Computed values

According to optPBE-vdW, Ti3Co2Ag (P4/mmm) has a net spin moment of 0.35 Bohr magnetons per atom.
According to v2-sregTM, Ga2TaTi4V (I4/mmm, No. 139) (+2% equibiaxial strain in (001), other strain components zero) has a net spin moment of 0.26 Bohr magnetons per atom.
At the HSE06 level, CoMoW2 (Ama2, No. 40) shows a net spin moment of 0.67 Bohr magnetons per atom.
According to TM, Ag2FeS4V (Amm2, No. 38) (remark: not the ground state) has a net spin moment of 0.12 Bohr magnetons per atom.
According to HSE06, Sr2Mn2OSe2F2 (I4/mmm) has a net spin moment of 0.00 Bohr magnetons per atom.
At the WC level, CrRuTiZr (P4mm, No. 99) shows a net spin moment of 0.37 Bohr magnetons per atom.
According to WC, D022-Mn3Ga (I4/mmm) (+2% uniaxial strain along [001]) has a net spin moment of 0.45 Bohr magnetons per atom. When unstrained Mn3Ga (tetragonal D0_22, I4/mmm) is measured, the saturation moment per atom is 0.25 μB (approximate value).
According to SCAN+rVV10, S3SeTiV (P3m1, No. 156) has a net spin moment of 0.17 Bohr magnetons per atom.